First-principles data

Q: What does DFT (r2SCAN) give for hexagonal Zr-Ir-Al compound Zr2IrAl3 [P63/mmc, No. 194]?
A: The bulk modulus K is 152 GPa.

When MnTa2O6 (columbite, Pbcn) is measured, the density is 8.02 g/cm³ (X-ray density).
Q: What does r2SCAN+U give for tetragonal manganese tantalum oxide MnTa2O6 [P42/mnm, No. 136]?
A: The density is 8.00 g/cc and the ΔE vs. competing phases is 10 meV per atom.

Q: What does HSEsol give for orthorhombic Hg4Mg11GeTe16 [Pmm2, No. 25]?
A: The mean atomic volume is 33.5 Å³ per atom.

Q: What does r2SCAN+rVV10 give for rhombohedral BSe [R3m, No. 160]?
A: The bulk modulus K is 52 GPa.

Task: estimate the r2SCAN+U result for the (22-1) surface of Cu3Ge2Nb2O12 [C2/m] (remark: may be polar).
Answer: surface energy per unit area 1.29 J/m2

Task: estimate the DFT (r2SCAN) result for tetragonal ordered Mg0.5Zn0.5Pd [I4/mmm, No. 139].
Answer: G 54 GPa and E-modulus 143 GPa

Task: estimate the r2SCAN+rVV10 result for orthorhombic barium copper indium sulfide BaCuInS3 [Pmn21, No. 31].
Answer: mean atomic volume 24.6 Å³ per atom

Q: What does DFT (r2SCAN) give for hexagonal Y-Co-Al compound Y2CoAl [P63/mmc, No. 194] (remark: the magnetic order is undecided)?
A: The largest atomic magnetic moment is 1.04 μB, the saturation magnetic polarisation Js is 0.00 T, the modulus of the electron spin polarization P(EF) is 0.00 % and the energy gain of the FM state over the most stable alternative spin configuration is -3 meV per magnetic atom.

Q: What does r2SCAN+rVV10 give for orthorhombic Cs-Ba-Ag compound CsBa4Ag4 [Pmmn, No. 59]?
A: The total magnetic moment per atom is 0.00 μB per atom.

Q: What does DFT (r2SCAN) give for cubic Gd3Sb5O12 [I-43m, No. 217] (remark: the magnetic order is undecided)?
A: The largest atomic magnetic moment is 6.86 μB, the saturation magnetic polarisation Js is 0.25 T and the energy gain of the FM state over the most stable alternative spin configuration is -1 meV per magnetic atom.

Task: estimate the HSEsol result for BaPbTe2 [R-3m].
Answer: ΔEf -1.21 eV per atom

Q: What does r2SCAN+rVV10 give for tetragonal palladium selenide PdSe [P42/mmc, No. 131]?
A: The ΔEf is -0.32 eV per atom.

Q: What does r2SCANh give for monoclinic PdZn7Cd16Mg8O32 [C2/m, No. 12]?
A: The mean atomic volume is 11.2 Å³ per atom.

In the lab, NaSbTe2 (cubic, Fm-3m) shows a density of 5.24 g/cm³ (X-ray density, metastable, quenched).
Q: What does r2SCAN+rVV10 give for rhombohedral NaSbTe2 [R-3m, No. 166]?
A: The density is 5.36 g/cc, the ΔE vs. competing phases is -30 meV per atom and the energy of cohesion is 2.77 eV per atom.

Task: estimate the r2SCAN+rVV10 result for rhombohedral Cd2MgAs6O18(10-12) surface [R-3m, No. 166].
Answer: surface energy per unit area 1.21 J/m2

Q: What does DFT (r2SCAN) give for Sc3O4F [Cc]?
A: The total magnetic moment per atom is 0.00 μB per atom.